Computed values

formula, symmetry, case, theory, remark, result
α-cristobalite SiO2(101) with 4.9 single silanols per nm², -, "etch step (*O)3Si(CF3) + HCl(g) → (*O)3SiCl + CHF3(g) (HCl replacing CF3), 1.63 nm² cell", RPBE//r²SCAN+rVV10, r2SCAN+rVV10 missed its lab check on barriers, Ea (from the adsorbed state) 2.75 eV; TS energy relative to isolated reactants 2.74 eV; reverse barrier from the adsorbed products 4.13 eV
the gas-phase dissociation CF2Cl⁻ → CFCl + F⁻, -, -, ωB97M-V//ωB97X-D3(BJ), not checked against measurements, energy change on dissociation at 0 K 2.66 eV
the gas-phase reaction CrCp2 → CrCp + Cp, -, -, a collision-limit estimate on PBE0-D3(BJ), not checked against measurements; a ground state's spin is unsure, "maximum possible log10 k∞ at 200 °C, k∞ in s⁻¹ -19.7; maximum possible log10 k∞ at 300 °C, k∞ in s⁻¹ -12.7; maximum possible log10 k∞ at 400 °C, k∞ in s⁻¹ -7.8"
gas-phase dissociative electron attachment e⁻ + WF5(NEt2) → WF5 + NEt2⁻, -, -, ωB97M-V//ωB97X-D3(BJ), not checked against measurements, 0 K thermochemical threshold energy 2.31 eV
metathesis reaction BBr₃ + AlH₃ → BHBr₂ + AlH₂Br in the gas phase, -, -, ωB97M-V//ωB97X-D3(BJ), not checked against measurements, relative enthalpy ΔH of the singlet TS in step 2 of 2 at 298 K (separated reactants as zero) -111.1 kJ mol⁻¹
"near-interfacial V_O in model 2 of an amorphous SiO₂/InGaZnO₄ bilayer, both layers amorphous", -, 6.4 angstroms inside the InGaZnO₄ (amorphous) from interface 2, TASK, one site in one model; shallow levels aren't counted; includes a wider rearrangement of the stack; a lower structure may be missing, equilibrium charge state over the entire bandgap of amorphous InGaZnO₄ 2 e
wurtzite Al₀.₆₇Sc₀.₃₃N(0001) capacitor with short-circuited Al(111) electrodes, -, "8 cation planes thick, ordered alloy with zigzag chains of the rarer cation, fcc Al strained to fit the film, abrupt single-domain model, with 1/3 H added for each outermost cation at its top interface", RPBE on r²SCAN+rVV10 geometries, not checked against measurements; an electrode reconstructed, "ΔΦBn (mean of top and bottom interfaces, up minus down polarization) -0.21 eV; ΔE (Pup state minus P_down state) -0.05 J m-2"
ScGe, "Cmcm, no. 63", -, LAK, not checked against measurements, ballistic conductance per unit area across the (001) plane 0.781 ×10¹⁵ S/m²; ballistic conductance per unit area across the (100) plane 0.226 ×10¹⁵ S/m²; ballistic conductance per unit area across the (010) plane 0.321 ×10¹⁵ S/m²; ballistic conductance per unit area across the (110) plane 0.250 ×10¹⁵ S/m²; ballistic conductance per unit area across the (101) plane 0.582 ×10¹⁵ S/m²; ballistic conductance per unit area across the (011) plane 0.734 ×10¹⁵ S/m²
4H-SiC, -, "Re-for-Si substitution (ReSi), substitutional site 2b, coordination number 4 with C ligands, mean bond length at the site 1.89 Å", HSE, "spin-orbit coupling matters here, and is left out; less sure for a partly filled d or f shell; a charge may not be stable; the host's gap may be too narrow", (2+/+) thermodynamic transition level above the valence band edge 0.24 eV; (2+/+) thermodynamic transition level below the conduction band edge 2.90 eV
"metal–ferroelectric–metal stack (P4mm KNbO₃ (001) film, IrAl (001) electrodes with Ir termination, short-circuited)", -, "17 cation layers, KO-terminated, CsCl-type IrAl strained to match the film, abrupt interfaces, single domain", PBEsol with a finer k-mesh on r²SCAN+rVV10 geometries, "the same calculation in HSE06 missed its lab check; the electrode is strained by up to 6.1%; sensitive to the k-mesh; carriers spilled into the film in r2SCAN+rVV10, so barriers and fields reflect a pinned band edge, not the interface", electron barrier Φe at the interface with negative bound polarization charge 0.25 eV; conduction-band offset from the electrode Fermi level (P toward the interface) -0.20 eV; EF − EV at the interface that the polarisation points away from 1.29 eV; p-type SBH (polarization into the interface) 1.74 eV
neutral C atom interacting with a neutral K atom in vacuum, -, "lowest-energy state found, zero impact parameter, as a function of c.m. collision energy", scalar-relativistic CCSD(T), not checked against measurements, minimum internuclear distance at a collision energy of 1 eV 1.774 Å; minimum internuclear distance at a collision energy of 3 eV 1.574 Å; minimum internuclear distance at a collision energy of 10 eV 1.234 Å; minimum internuclear distance at a collision energy of 30 eV 0.979 Å; minimum internuclear distance at a collision energy of 100 eV 0.742 Å; minimum internuclear distance at a collision energy of 300 eV 0.519 Å
solid Sr(C14H23)2(thf) (C14H23 has SMILES CC(C)c1cc(C(C)C)c(C(C)C)[cH-]1), -, 2 formula units per primitive cell of the C2/c molecular crystal, rev-vdW-DF2, this method missed its lab check on differences between like compounds; this functional's sublimation energies depend on the pseudopotentials, "E_sub (no ZPE or thermal corrections) 183.4 kJ mol⁻¹; enthalpy of sublimation at 298 K, estimated as the static sublimation energy minus 2RT 178.4 kJ mol⁻¹; negative of the intermolecular lattice energy 191.5 kJ mol⁻¹; negative of the monomer deformation energy in the crystal (−E_def) -8.1 kJ mol⁻¹"